First-principles data

| formula | space group | theory | volume [Å³/atom] |
|---|---|---|---|
| Ag2ZnSiSTe3 | Cm | PBEsol | 26.5 |